Computed values

Calculations on the band of the Si-O stretch of OH bonded to Si (mixed with the bend of OH bonded to Si; motion of the slab's own bonds; the 2nd highest in wavenumber of 3 such; 3 modes per cell) at the reacting site after the step O-H* + SiPh(OMe)3 → O-SiPh(OMe)2* + MeOH on α-cristobalite SiO2(101) surface with 4.9 single silanol groups per nm² (1.6 nm² cell) with PBEsol (remark: such values missed their lab check in r2SCAN+rVV10; another conformer than in r2SCAN+rVV10; the product may have lower forms) yield an intensity-weighted centroid of the harmonic frequencies of 949 1/cm.